Calculated properties

[r2SCAN ΔSCF on r2SCAN+rVV10 geometries] β-Si3N4(0001) with 6.0 NH2 and 6.0 NH per nm², N atom (in C6H18N3Zr; bonded to 2 C and Zr; accepting an H bond from N; one of 3 alike) of the adsorbed product of the step N-H* + Zr(NMe2)4 → N-Zr(NMe2)3* + HNMe2, coverage 0.67 per nm² (remark: its lab check passed, but had no case like this; the product may have lower forms): N 1s binding energy (referenced to the vacuum level of the adsorbate-free surface, calibrated to one measured line) = 401.21 eV, binding energy offset of the nitrogen 1s photoemission peak from the substrate's own peak = 0.79 eV, initial-state contribution to the substrate-referenced nitrogen 1s binding-energy shift = 0.53 eV, final-state term of ΔEB(N 1s) relative to the substrate peak = 0.26 eV
[HSE06 ΔSCF on r2SCAN+rVV10 geometries] α-cristobalite SiO2(101) with 4.9 single silanols per nm², N atom (in a molecule with no bond to the surface; bonded to H, N and C; donating an H bond to O) of intact adsorbed benzotriazole, coverage 0.61 per nm² (remark: its lab check passed, but had no case like this): N 1s binding energy (referenced to the vacuum level of the adsorbate-free surface, calibrated to one measured line) = 406.80 eV